DFT results

GGA-PBEsol predicts that Y₃La₃Ta₂O₁₄ in C2, monoclinic (remark: doubtful) has an electron effective mass of 1.16 mₑ.
r²SCAN gives BTe₃O₃F₁₅ in P6₃/m, hexagonal (biaxially strained by -1.5% in the (0001) plane) an electron effective mass of 1.13 mₑ.